Relaxed structures from a DFT study of one Cl2 molecule in amorphous SiO2 with one OH group to six Si (modelled as Si36O75H6)

They can include metastable forms, forms that only their symmetry keeps from distorting, and reference structures, such as a clean host or a free molecule. Many lattices were held, and may come from another functional. Learned potentials proposed many of the starting structures, and made any amorphous part.

A cell of the film with one added Cl2 (2 Cl, 6 H, 75 O and 36 Si atoms), relaxed in r2SCAN+rVV10:
119
Lattice="11.9688 -0.2539 -0.1469 -0.2523 11.9555 0.0988 -0.1467 0.0987 11.6706" pbc="T T T"
Si 11.366 1.653 -0.066
O 1.547 4.707 0.043
O 10.838 9.96 -0.025
O 3.53 0.872 0.088
O 7.779 3.171 0.145
O 5.163 3.293 0.225
O 0.989 1.7 0.337
Si 4.963 9.147 0.349
Si -0.027 4.73 0.385
Si 8.022 4.777 0.36
O 6.578 5.461 0.625
O 4.902 10.759 0.666
Si 5.099 4.804 0.814
O 10.659 1.201 1.302
O 8.823 8.871 1.319
O 9.01 5.131 1.595
O 5.462 8.392 1.684
O 11.576 4.369 1.821
H 6.151 8.796 2.233
H 5.662 0.001 2.251
O 4.661 4.768 2.343
Si 10.907 0.206 2.558
O 5.432 0.882 2.58
Si 10.149 4.59 2.584
O 9.485 11.071 2.605
O 0.088 11.61 2.676
O 2.896 0.126 2.833
Si 9.089 9.523 2.785
O 9.56 3.244 3.27
Si 4.087 1.036 3.472
O 3.694 2.6 3.542
H 10.278 7.756 3.607
O 10.236 8.725 3.596
O 7.674 9.556 3.609
Si 1.39 11.285 3.564
Si 4.455 4.026 3.756
O 10.504 5.627 3.803
O 1.722 9.687 3.784
O 10.845 1.086 3.935
O 5.917 3.788 4.395
Cl 5.969 6.993 4.431
Si 10.223 2.454 4.523
O 3.515 5.004 4.624
O 1.029 5.662 4.876
O 4.06 9.759 4.945
O 4.308 0.483 5
Si 11.468 5.119 5.04
O 1.114 11.889 5.042
Si 2.577 9.118 5.07
Si 7.574 10.194 5.118
O 11.291 3.498 5.171
O 2.709 7.529 5.24
H 6.089 3.588 5.325
O 6.265 11.114 5.253
Si 2.51 5.929 5.449
H 9.072 0.072 5.486
O 8.883 11.071 5.454
Si 4.709 11.066 5.649
O 9.141 2.096 5.702
O 7.492 8.986 6.174
Cl 5.599 6.574 6.327
O 11.04 5.95 6.356
O 1.878 9.769 6.417
Si 1.018 11.166 6.473
O 11.461 10.525 6.623
O 7.025 3.029 7.039
O 2.641 5.473 7.013
O 8.562 6.767 7.048
Si 8.638 2.85 7.074
O 9.283 4.298 7.182
O 4.456 10.91 7.24
Si 9.8 5.797 7.385
Si 8.231 8.3 7.416
O 1.82 0.264 7.462
O 2.019 2.945 7.459
O 4.549 3.685 7.624
O 9.658 8.981 7.726
Si 3.01 4.159 7.892
Si 10.574 10.265 7.934
O 5.492 1.218 8.025
O 11.717 1.537 8.009
Si 5.807 2.785 8.093
Si 1.371 1.647 8.17
H 2.312 9.149 8.283
O 9.664 11.553 8.282
O 9.114 2.018 8.376
Si 5.057 11.633 8.546
Si 10.349 1.042 8.745
O 7.302 8.416 8.732
O 10.334 6.103 8.87
O 6.459 10.918 8.932
O 2.683 9.236 9.173
O 11.602 10.047 9.157
O 2.826 4.451 9.471
O 6.274 3.176 9.586
O 1.936 1.593 9.67
Si 6.936 9.611 9.763
O 4.131 11.593 9.871
O 2.09 6.838 10.131
O 10.627 0.937 10.336
Si 9.903 6.347 10.402
Si 2.255 8.403 10.482
O 8.229 10.071 10.626
Si 2.543 5.426 10.731
O 8.572 5.472 10.701
O 9.584 7.883 10.714
O 5.804 9.039 10.75
Si 0.05 10.221 10.861
Si 1.895 0.941 11.143
Si 6.261 2.699 11.14
O 0.814 8.829 11.1
O 6.033 1.104 11.242
O 11.014 3.315 11.236
O 1.095 11.386 11.209
Si 4.701 0.169 11.277
O 11.144 5.924 11.333
Si 9.294 9.245 11.516
O 3.874 5.695 11.597
O 3.367 8.679 11.621

A cell of the film with one added Cl2 (2 Cl, 6 H, 75 O and 36 Si atoms), relaxed in r2SCAN+rVV10:
119
Lattice="11.9688 -0.2539 -0.1469 -0.2523 11.9555 0.0988 -0.1467 0.0987 11.6706" pbc="T T T"
O 3.433 1.027 -0.03
Si 11.196 1.55 0.027
O 1.547 4.441 0.044
Si 9.557 9.053 -0.01
O 10.904 9.966 -0.002
O 7.739 3.12 0.101
O 3.959 5.568 0.092
O 4.365 10.65 0.155
O 5.13 3.288 0.277
Si -0.017 4.58 0.442
Si 8.053 4.716 0.355
O 0.813 1.599 0.463
O 6.608 5.423 0.625
H 3.79 7.237 0.741
Si 5.134 4.773 0.897
O 3.883 8.191 0.911
O 10.485 1.03 1.39
O 9.16 8.674 1.506
O 9.055 5.017 1.601
Cl 7.037 11.051 1.838
O 11.637 4.247 1.891
Cl 5.864 9.542 2.337
O 4.767 4.775 2.44
H 6.093 0.686 2.466
Si 10.195 4.518 2.619
Si 10.981 0.159 2.673
O 5.54 1.45 2.692
O 0.282 11.872 2.723
O 9.846 10.796 2.924
O 3.056 0.481 2.99
Si 9.535 9.211 2.993
O 9.578 3.198 3.324
H 10.778 7.463 3.641
O 10.815 8.434 3.589
Si 4.28 1.308 3.688
Si 1.559 11.576 3.652
O 10.599 5.566 3.817
O 1.871 9.974 3.848
Si 4.623 4.291 3.973
O 8.237 9.088 3.952
O 10.747 1.014 4.063
O 3.877 2.836 4.066
Si 10.19 2.441 4.618
O 6.115 4.265 4.577
O 3.697 5.42 4.662
O 1.427 0.191 5.024
O 4.624 0.454 5.037
O 1.114 5.594 4.998
O 4.173 9.709 5.003
O 6.484 10.891 5.005
Si 11.53 5.072 5.095
Si 2.624 9.288 5.135
O 11.321 3.453 5.216
Si 7.793 9.971 5.233
H 9.474 11.54 5.194
O 2.543 7.701 5.381
H 6.329 3.989 5.481
Si 2.548 6.081 5.557
Si 4.985 10.981 5.585
O 8.993 10.913 5.748
O 9.086 2.193 5.78
O 11.051 5.947 6.364
O 7.429 8.944 6.42
O 1.986 10.044 6.46
Si 1.034 11.376 6.526
O 11.488 10.64 6.621
O 7.051 3.334 7.109
O 2.796 5.535 7.082
Si 8.628 2.922 7.164
O 8.593 6.715 7.227
O 4.851 10.845 7.191
O 9.455 4.261 7.379
Si 9.895 5.791 7.485
O 1.745 0.463 7.561
O 1.822 3.136 7.565
O 4.462 3.469 7.562
Si 8.286 8.259 7.591
H 1.654 8.914 7.711
O 9.736 8.96 7.749
O 5.956 1.189 7.848
Si 3.028 4.166 7.93
Si 10.556 10.324 7.905
O 11.519 1.606 8.028
Si 5.843 2.781 8.055
Si 1.177 1.815 8.242
O 1.374 8.214 8.328
O 9.565 11.534 8.315
O 8.931 1.984 8.451
Si 5.271 11.69 8.488
Si 10.191 1.03 8.794
O 10.487 6.112 8.946
O 7.418 8.392 8.94
O 11.594 10.234 9.138
O 6.456 10.89 9.247
O 4.319 0.007 9.446
O 3.023 4.427 9.532
O 6.118 3.135 9.602
O 1.632 1.783 9.773
Si 1.859 8.188 9.854
Si 6.948 9.532 9.987
O 3.289 8.943 10.05
O 1.934 6.65 10.286
O 10.474 0.892 10.389
Si 10.003 6.296 10.471
O 8.643 5.438 10.726
Si 2.539 5.285 10.812
O 9.712 7.835 10.79
Si 0.063 10.26 10.812
O 0.787 8.83 10.897
O 5.764 8.882 10.865
O 8.207 9.935 10.922
Si 4.507 0.245 11.052
Si 1.753 1.005 11.173
Si 6.183 2.662 11.151
O 1.138 11.395 11.183
O 5.908 1.068 11.268
Si 4.246 9.196 11.344
O 10.884 3.225 11.356
O 11.215 5.813 11.417

A cell of the film with one added Cl2 (2 Cl, 6 H, 75 O and 36 Si atoms), relaxed in r2SCAN+rVV10:
119
Lattice="11.9688 -0.2539 -0.1469 -0.2523 11.9555 0.0988 -0.1467 0.0987 11.6706" pbc="T T T"
O 3.474 1.014 0.004
Si 11.265 1.633 0.007
O 1.597 4.531 0.037
Si 9.489 9.073 0.024
O 10.832 9.993 -0.014
O 7.807 3.124 0.109
O 4.028 5.58 0.064
O 4.455 10.654 0.17
O 5.197 3.276 0.311
Si 8.109 4.728 0.316
Si 0.028 4.665 0.406
O 0.875 1.655 0.459
O 6.662 5.434 0.559
H 3.793 7.258 0.707
O 3.736 8.222 0.803
Si 5.198 4.789 0.867
O 10.537 1.175 1.377
O 9.095 5.08 1.561
O 9.128 8.71 1.555
O 11.668 4.333 1.851
Cl 5.91 9.451 2.313
O 4.855 4.808 2.418
Si 10.924 0.236 2.64
O 5.53 1.076 2.604
Si 10.232 4.596 2.59
O 0.176 11.796 2.721
O 9.627 10.977 2.815
O 2.973 0.419 2.918
H 6.264 0.527 2.907
Si 9.479 9.37 2.992
Cl 5.829 7.648 3.117
O 9.611 3.278 3.301
Si 4.238 1.201 3.584
H 10.916 7.781 3.631
O 10.846 8.747 3.592
Si 1.49 11.508 3.609
O 3.895 2.768 3.829
O 10.634 5.646 3.784
O 1.855 9.918 3.812
Si 4.636 4.221 3.903
O 10.751 1.081 4.047
O 8.248 9.199 4.021
Si 10.21 2.518 4.599
O 6.106 4.133 4.556
O 3.698 5.311 4.636
O 1.395 0.14 4.982
O 4.539 0.474 5.014
O 1.138 5.636 4.971
O 4.17 9.746 4.984
O 6.452 10.995 5.002
Si 11.549 5.144 5.065
Si 2.638 9.265 5.099
O 11.339 3.526 5.202
H 9.461 11.693 5.202
O 2.638 7.673 5.346
Si 7.784 10.11 5.271
H 6.296 3.923 5.482
Si 2.592 6.054 5.526
Si 4.944 11.027 5.585
O 9.108 2.274 5.763
O 8.965 11.083 5.763
O 11.08 6.029 6.331
O 1.961 9.998 6.419
O 7.426 9.108 6.482
Si 1.036 11.351 6.499
O 11.486 10.657 6.639
O 7.081 3.363 7.129
O 2.831 5.518 7.055
O 8.612 6.822 7.129
Si 8.668 2.997 7.157
O 4.805 10.895 7.189
O 9.458 4.363 7.341
Si 9.903 5.893 7.433
O 1.797 0.443 7.508
O 1.887 3.109 7.574
O 4.51 3.473 7.583
Si 8.293 8.337 7.592
H 1.599 8.894 7.672
O 9.741 9.028 7.8
O 6.01 1.193 7.851
Si 3.07 4.165 7.927
Si 10.572 10.385 7.943
O 11.587 1.606 8.015
Si 5.89 2.783 8.078
Si 1.243 1.779 8.232
O 1.29 8.239 8.322
O 9.573 11.594 8.337
O 9.015 2.076 8.443
Si 5.276 11.706 8.493
Si 10.245 1.087 8.793
O 10.468 6.238 8.899
O 7.438 8.375 8.954
O 11.622 10.336 9.169
O 6.438 10.854 9.226
O 4.359 0.057 9.477
O 3.042 4.458 9.521
O 6.16 3.122 9.628
O 1.695 1.695 9.762
Si 1.817 8.254 9.837
O 3.19 9.12 9.995
Si 6.896 9.496 9.988
O 2.032 6.728 10.267
O 10.535 0.955 10.386
Si 10.009 6.346 10.438
O 8.696 5.413 10.67
Si 2.592 5.346 10.793
O 9.644 7.849 10.837
O 5.667 8.808 10.772
O 0.71 8.831 10.886
Si 0.03 10.287 10.85
O 8.091 9.92 10.999
Si 4.571 0.26 11.088
Si 1.795 0.985 11.201
Si 6.25 2.649 11.178
O 5.982 1.057 11.303
O 10.962 3.299 11.302
O 11.257 5.883 11.349
Si 4.185 9.227 11.287
O 1.126 11.381 11.296
